Simulation summary

Q: What does harmonic transition-state theory on rev-vdW-DF2 give for the reaction HF* → F* + H* on Ir(211) precovered with 14.6 F per nm² (1.09 nm² cell) (remark: this method missed its lab check on clean surfaces' barriers; an adsorbed state may be short-lived; the layer has a lower arrangement that the search missed; the layer rearranges into a higher form than its reference, and a lower one may exist; only an estimate, as no saddle converged)?
A: The log10 of the forward rate constant in s⁻¹ at 200 °C is -4.0, the log10 of the forward rate constant in s⁻¹ at 300 °C is -1.4 and the log10 of the forward rate constant in s⁻¹ at 400 °C is 0.4.

Q: What does CCSD(T)//ωB97X-D3(BJ) give for the gas-phase ion-pair formation e⁻ + Ru(allyl) → Ru⁺ + allyl⁻ + e⁻ (remark: not checked against measurements; some of this molecule's thresholds have a large triples correction; an atom's spin-orbit lowering may be too small)?
A: The thermodynamic energy threshold E<sub>thr</sub> at 0 K is 9.56 eV.

Q: What does r2SCAN + T-matrix and Boltzmann transport give for Zr substituting for Ga in α-Ga<sub>2</sub>O<sub>3</sub> (R-3c, No. 167) (charge +1, no free-carrier scattering, 1e20 defects/cm³) (remark: this method missed its lab check on dopants that give free carriers; the defect's scattering is probably a little low)?
A: The average inverse relaxation time for phonon-defect scattering at 1.5 THz is 0.48 ns⁻¹, the average inverse relaxation time for phonon-defect scattering at 2 THz is 1.8 ns⁻¹, the average inverse relaxation time for phonon-defect scattering at 3 THz is 27 ns⁻¹, the average inverse relaxation time for phonon-defect scattering at 4 THz is 78 ns⁻¹, the average inverse relaxation time for phonon-defect scattering at 6 THz is 36 ns⁻¹ and the average inverse relaxation time for phonon-defect scattering at 8 THz is 86 ns⁻¹.

Q: What does rev-vdW-DF2 give for substitutional Sn at the Co site 0.1 Å below the Co/Si-terminated CoSi(100) surface (Sn relaxes off the site) (remark: metastable, as the impurity lies lower away from the site)?
A: The Sn z-coordinate relative to the top atoms of the clean slab (positive towards vacuum) is 1.10 angstrom, the off-site relaxation distance of tin is 1.20 angstrom, the nearest-neighbor Sn–Si distance is 2.69 angstrom, the nearest-neighbor Sn–Co distance is 3.00 angstrom, the q<sub>Bader</sub>(Sn) is 0.36 e and the Δr<sub>max</sub> (host atoms) is 0.17 angstrom.

Task: estimate the PBEsol ΔSCF on r2SCAN+rVV10 geometries result for a surface Al atom (bonded to 3 N, and to F of the adsorbate; 0.1 Å above the adsorbate-free surface's top heavy atom; one of 2 alike) beside reacted NF3 (split into N (on N) and 3 × F (on Al)) on bare AlN(10-10) (coverage 1.08 per nm²) (remark: its lab check passed, but had no case like this; other products may be lower).
Answer: XPS chemical shift of Al 2p3/2 from the substrate component 0.60 eV

Task: estimate the scalar-relativistic r2SCAN result for an isolated pair of neutral Zn and Te atoms (lowest electronic state found).
Answer: energy spacing of the two most stable electronic configurations identified at an interatomic distance of 0.4 Å 0.88 eV, energy spacing of the two most stable electronic configurations identified at an interatomic distance of 0.45 Å 0.70 eV, energy spacing of the two most stable electronic configurations identified at an interatomic distance of 0.5 Å 0.89 eV, energy spacing of the two most stable electronic configurations identified at an interatomic distance of 0.6 Å 0.02 eV, energy spacing of the two most stable electronic configurations identified at an interatomic distance of 0.7 Å 0.59 eV and energy spacing of the two most stable electronic configurations identified at an interatomic distance of 2.2 Å 0.57 eV

Task: estimate the HSE06 hybrid DFT result for a near-interface Si dangling bond with two C and one N back-bonds at nitrided SiO<sub>2</sub> on 4H-SiC(11-20) (0.6 Å into the 4H-SiC from interface 1, total charge +1, reaction: Si-H + H on an anion → bare Si + H2) (remark: one path at one site in one model; this method missed its lab check).
Answer: activation energy of the forward reaction 2.12 eV, back-reaction barrier, E<sub>b</sub>,rev 0.39 eV and E<sub>FS</sub> − E<sub>IS</sub> 1.72 eV

Task: estimate the scalar-relativistic CCSD(T) result for an isolated pair of neutral V and Pd atoms (lowest electronic state found, relative to the separate atoms) (remark: not checked against measurements).
Answer: interatomic potential energy U(r) at r = 0.3 Å 7057.5 eV, interatomic potential energy U(r) at r = 0.35 Å 4732.5 eV, interatomic potential energy U(r) at r = 0.4 Å 3306.5 eV, interatomic potential energy U(r) at r = 0.45 Å 2377.2 eV, interatomic potential energy U(r) at r = 0.5 Å 1753.5 eV and interatomic potential energy U(r) at r = 0.6 Å 989.7 eV

Task: estimate the HSE06+D3(BJ)//r2SCAN+rVV10 result for a 4-atom Mo cluster on monolayer 1T-SnS2 (lowest form found, unreacted with the surface) (remark: the same calculation in r2SCAN+rVV10 missed its lab check; rests on an intact structure that is metastable against reacting with the surface).
Answer: energy gain per atom on clustering of isolated adatoms (positive if clustering is favorable) 0.07 eV, average energy per atom needed to remove all atoms of the cluster from the surface to vacuum as free atoms 3.90 eV and energy cost of dividing into two surface-bound clusters with 2 and 2 atoms 2.63 eV

Task: estimate the r2SCAN meta-GGA result for Pt substituting for Hf in ordered Hf<sub>0.5</sub>Zr<sub>0.5</sub>O<sub>2</sub> (Pc, No. 7) (an ordered alloy, in its lowest form at each charge) (remark: not checked against measurements).
Answer: relaxation volume in charge state 0 2.0 Å3, dE_f/dε for biaxial strain in the (001) plane, tension positive, q = 0 -28 meV/% and slope of defect formation energy vs. axial tensile strain, uniaxial stress in the [100] direction, q = 0 -38 meV/%

Task: estimate the DD-PBE0 result for F_i in a-In-Ga-Zn-O (In:Ga:Zn = 4:2:3) (at a site where it rests at charge -1 as a fluoride ion, with F bonded to Zn at 2.00 Å, In at 2.24 Å, In at 2.25 Å, Fermi level at the conduction band minimum, against ½F2) (remark: a learned potential made the glass; not checked against measurements; one site in one model).
Answer: defect formation energy, q = -1 -3.21 eV

Task: estimate the r2SCAN+rVV10 result for wurtzite Al0.67Sc0.33N with Be on 6.25% of the cation sites and compensating vacancies on 2.08% of the N sites (stress-free, one quasi-random Al29Sc16Be3N47 cell, uniform polarization reversal through the layered hexagonal structure) (remark: not checked against measurements).
Answer: energy barrier to polarisation reversal, ΔE<sub>b</sub> 101.0 meV per formula unit, energy difference between the reversed and initial states at fixed dopant positions 32.2 meV per formula unit and spontaneous polarization P<sub>s</sub> (half the switched charge along c) 105.9 μC/cm²